| Formula | Symmetry | Theory | Density [g/cc] | ⟨d$_{NN}$⟩ [Å] | Cell length a [Å] | Lattice parameter b [Å] | Lattice constant c [Å] | La-site bond length averaged over the 10 nearest neighbours [Å] |
|---|---|---|---|---|---|---|---|---|
| LaVGe$_4$ | F222 | PBEsol | 7.004 | 2.760 | 5.406 | 8.925 | 9.442 | 2.974 |